monoclinic P21/c HfO2 with 6.25% of the cation sites substituted by Mo and 3.12% left vacant for charge compensation, stress-free, one quasi-random Hf29Mo2O64 cell; r2SCAN+rVV10; average Born effective charge of Mo 6.15 e; average Born effective charge of Hf 5.20 e; average Born effective charge of O -2.55 e